Calculated properties

amorphous In-Zn oxide (In:Zn = 1:2), In atom (bonded to 5 O; 3.33 Å from the defect) at interstitial H (charge -1; as H on metal; nearest metals Zn at 1.7 Å, Zn at 1.7 Å, Zn at 1.8 Å, Zn at 2.8 Å and In at 3.2 Å) | HSE06 on r2SCAN geometries (remark: such values missed their lab check, which had only other elements; a learned potential made the glass; it may ionize in a larger cell; usually not the lowest form at this charge) | ¹¹⁵In nuclear quadrupole coupling constant (C_Q) 208 MHz
amorphous InGaZnO4, In atom (bonded to 6 O; 3.93 Å from the defect) at an O vacancy (charge +2; the missing O was bonded to 2 In and 1 Ga; nearest metals In at 2.3 Å, In at 2.5 Å, Ga at 3.0 Å, In at 3.2 Å and Ga at 3.4 Å) | DFT-r2SCAN (remark: such values missed their lab check, which had only other elements; a learned potential made the glass) | ¹¹⁵In nuclear quadrupole coupling constant (C_Q) 185 MHz | electric field gradient asymmetry parameter 0.14
amorphous In2O3, In atom (bonded to 6 O; 2.66 Å from the defect) at interstitial H (charge -1; as a hydroxyl; nearest metals In at 2.6 Å, In at 2.7 Å, In at 2.7 Å, In at 2.8 Å and In at 2.9 Å) | DFT-r2SCAN (remark: such values missed their lab check, which had only other elements; a learned potential made the glass; it may ionize in a larger cell; metals trap two of the electrons, and in HSE06 such forms are almost never as stable as charge +1) | ¹¹⁵In nuclear quadrupole coupling constant (C_Q) 221 MHz | electric field gradient asymmetry parameter 0.66
non-crystalline In–Ga–Zn oxide with [In]:[Ga]:[Zn] = 5:1:3, In atom (bonded to 5 O; 3.35 Å from the defect) at an O vacancy holding one H (charge -1; as H on metal; the missing O was bonded to 3 In and 1 Zn; nearest metals In at 1.7 Å, Zn at 2.1 Å, In at 2.5 Å, In at 2.6 Å and In at 3.4 Å) | LAK on r2SCAN geometries (remark: such values missed their lab check, which had only other elements; a learned potential made the glass; it may ionize in a larger cell; metals trap two of the electrons, and in HSE06 such forms are almost never as stable as charge +1) | ¹¹⁵In nuclear quadrupole coupling constant (C_Q) -127 MHz
non-crystalline In–Ga–Zn oxide with [In]:[Ga]:[Zn] = 5:1:6, In atom (bonded to 5 O; 3.25 Å from the defect) at an O vacancy holding one H (charge +1; as H on metal; the missing O was bonded to 2 In and 2 Zn; nearest metals Zn at 1.9 Å, In at 2.0 Å, In at 2.2 Å, Zn at 2.4 Å and Zn at 3.0 Å) | HSE06 on r2SCAN geometries (remark: such values missed their lab check, which had only other elements; a learned potential made the glass) | ¹¹⁵In nuclear quadrupole coupling constant (C_Q) -161 MHz
non-crystalline In–Ga–Zn oxide with [In]:[Ga]:[Zn] = 3:1:2, In atom (bonded to 6 O at 2.06 to 2.33 Å), defect-free, melt-quenched sample 1 | r2SCAN with semicore states (remark: such values missed their lab check, which had only other elements; a learned potential made the glass) | ¹¹⁵In nuclear quadrupole coupling constant (C_Q) 197 MHz
amorphous In-Ga oxide (In:Ga = 3:1), In atom (bonded to 6 O; 3.91 Å from the defect) at an O vacancy holding two H (charge +2; as one H on metal and a hydroxyl; the missing O was bonded to 1 In and 2 Ga; nearest metals Ga at 1.7 Å, Ga at 2.2 Å, In at 2.4 Å, In at 3.2 Å and Ga at 3.4 Å) | DFT-r2SCAN (remark: such values missed their lab check, which had only other elements; a learned potential made the glass; includes a lasting rearrangement of the glass) | ¹¹⁵In nuclear quadrupole coupling constant (C_Q) -175 MHz | electric field gradient asymmetry parameter 0.75
In-Zn-O in the amorphous phase (In:Zn at. ratio 1:3), In atom (bonded to 5 O at 2.11 to 2.16 Å), defect-free, melt-quenched sample 4 | HSE06 on r2SCAN geometries (remark: such values missed their lab check, which had only other elements; a learned potential made the glass) | ¹¹⁵In nuclear quadrupole coupling constant (C_Q) 229 MHz
In-Ga-O in the amorphous phase (In:Ga at. ratio 1:2), In atom (bonded to 5 O; 3.64 Å from the defect) at an O vacancy (charge 0; the missing O was bonded to 4 In; nearest metals In at 1.9 Å, In at 2.1 Å, In at 2.2 Å, Ga at 3.3 Å and In at 3.6 Å) | DFT-r2SCAN (remark: such values missed their lab check, which had only other elements; a learned potential made the glass) | ¹¹⁵In nuclear quadrupole coupling constant (C_Q) 114 MHz | electric field gradient asymmetry parameter 0.87
non-crystalline In–Ga–Zn oxide with [In]:[Ga]:[Zn] = 10:1:1, In atom (neighbours O at 2.00, 2.06, 2.11 and 2.23 Å; nearest metal In at 3.28 Å; 2.29 Å from the defect) at an O vacancy (charge +2; the missing O was bonded to 4 In; nearest metals In at 2.1 Å, In at 2.3 Å, In at 2.7 Å, In at 2.9 Å and In at 3.2 Å) | DFT-r2SCAN (remark: such values missed their lab check, which had only other elements; a learned potential made the glass) | ¹¹⁵In nuclear quadrupole coupling constant (C_Q) -404 MHz | electric field gradient asymmetry parameter 0.40
In-Ga-O in the amorphous phase (In:Ga at. ratio 2:1), In atom (bonded to 6 O; 3.58 Å from the defect) at interstitial H (charge -1; as H on metal; nearest metals In at 1.8 Å, In at 2.2 Å, Ga at 2.3 Å, In at 2.6 Å and Ga at 3.5 Å) | LAK on r2SCAN geometries (remark: such values missed their lab check, which had only other elements; a learned potential made the glass; usually not the lowest form at this charge) | ¹¹⁵In nuclear quadrupole coupling constant (C_Q) 97 MHz
non-crystalline In–Ga–Zn oxide with [In]:[Ga]:[Zn] = 4:1:1, In atom (bonded to 5 O at 2.05 to 2.19 Å), defect-free, melt-quenched sample 2 | HSE06 on r2SCAN geometries (remark: such values missed their lab check, which had only other elements; a learned potential made the glass; the sign means little, as η is near 1) | ¹¹⁵In nuclear quadrupole coupling constant (C_Q) 84 MHz